Computed values

Calculations on one Ar atom in Si<sub>52</sub>N<sub>56</sub>H<sub>16</sub> model of Si-rich a-SiN:H with 13% hydrogen content (lowest-energy interstitial site of one cell, centre 2.11 Å from the nearest pristine host atom, shortest contact with the host Ar···H 2.38 Å, static configuration) with r2SCAN+rVV10 (remark: the glass is a bond-switching model) yield a harmonic wavenumber of the guest with the glass held still (highest mode) of 160 cm-1, a harmonic wavenumber of the guest with the glass held still (2nd highest mode) of 110 cm-1 and a harmonic wavenumber of the guest with the glass held still (3rd highest mode) of 80 cm-1.